Calculated properties

r2SCAN+U+rVV10 gives Sr5CuO3(O2)3 (P2/c) a volume of 14.5 Å³ per atom.
r2SCAN gives EuCo2B2(001) surface (No. 139) a r2SCAN E_ads(CH4, molecular) of -0.17 eV.
r2SCAN+U predicts that NiV2O6 (No. 51) has a formation energy per atom of -2.08 eV/atom.
r2SCAN+rVV10 predicts that Be2HfZrTe2 (No. 11) has a magnetic moment per atom of 0.00 μB/atom.
r2SCAN+D4 predicts that La4O4Te (No. 139) has a magnetic moment per atom of 0.00 μB/atom.
r2SCAN predicts that MgNi2Ga (Fm-3m) has a calculated density of 7.01 g/cm3, a formation energy with respect to competing phases of 42 meV atom⁻¹, an atomization energy per atom of 3.77 eV/atom and a density of states at the Fermi energy of 0.56 per eV per atom.
r2SCAN predicts that Ba4BiAuGa6Se10S6(012) surface (No. 6) (remark: perhaps lowered by a distortion) has a surface energy per unit area of 0.36 J/m^2.
r2SCAN predicts that B2 RuGa (Pm-3m) has a modulus of rigidity of 104 GPa and a Young's modulus of 270 GPa.
r2SCAN gives LiRh5In4 (No. 12) a calculated density of 10.27 g/cm3, a formation energy with respect to competing phases of -7 meV atom⁻¹, an atomization energy per atom of 4.33 eV/atom and a density of states at the Fermi energy of 0.29 per eV per atom.
r2SCAN predicts that TaVCo (No. 38) has a formation energy E_f of the most favorable swap defect between two different elements of -0.19 eV.
HSE06 predicts that pyrite-type SnO2 (No. 205) has a computed energy band gap of 2.57 eV. In the lab, SnO2 (phase not stated) shows a band gap of 3.5 eV (approximate value, undoped n-type).
r2SCAN predicts that Li3PtAg5Sn3 (P3m1) has a calculated density of 8.73 g/cm3, a formation energy with respect to competing phases of 44 meV atom⁻¹, an atomization energy per atom of 3.15 eV/atom and a density of states at the Fermi energy of 0.24 per eV per atom.
HSE06 predicts that Hf3AsN3 (P-31m) has a volume of 15.9 Å³ per atom.
r2SCAN predicts that CaMgZnP2 (P2/m) has a volume of 20.2 Å³ per atom.
r2SCAN gives KIr2Ge2 (No. 139) a volume of 19.8 Å³ per atom.
HSE06 predicts that ZrSn2O6 (No. 60) has a computed energy band gap of 4.33 eV.